Calculated properties

Formula & Space group & Theory & Offset of the lowest direct gap above the band gap computed with DD-r²SCANH [eV] \\
\hline
2H-CuO$_{2}$Y & - & DD-r2SCANH with spin-orbit coupling & 0.11 \\
MgBe2Te3 & Cc & DD-r2SCANH with spin-orbit coupling & 0.59 \\
Cu$_{2}$RbSe$_{4}$Ta & Ama2 & DD-r2SCANH with spin-orbit coupling & 0.01 \\
cadmium metagermanate ilmenite & - & DD-r2SCANH with spin-orbit coupling & 0.15 \\
Sb4Se3S3 & P21/m & DD-r2SCANH with spin-orbit coupling & 0.11 \\
AsKNa$_{2}$O$_{4}$ & I$\bar{4}$2m & DD-r2SCANH with spin-orbit coupling & 0.27 \\
Ti2O(PO4)2 & C2/m & DD-r2SCANH & 0.12 \\
MgGa2SnN4 & I-42m & DD-r2SCANH with spin-orbit coupling & 0.00 \\
GeSe$_{4}$Zn$_{2}$ & I$\bar{4}$ & DD-r2SCANH with spin-orbit coupling & 0.00 \\
Li$_{2}$O$_{6}$TeZr & R3 & DD-r2SCANH with spin-orbit coupling & 0.36 \\
CuPtS$_{3}$Sb & P2$_{1}$2$_{1}$2$_{1}$ & DD-r2SCANH with spin-orbit coupling & 0.05 \\
N$_{6}$WZr$_{3}$ & Cmc2$_{1}$ & DD-r2SCANH with spin-orbit coupling & 0.32 \\